formula & space group & functional & ΔHf [eV atom⁻¹] \\
\hline
Ti3N4 & Cmmm, #65 & DFT (r2SCAN) & -1.5 \\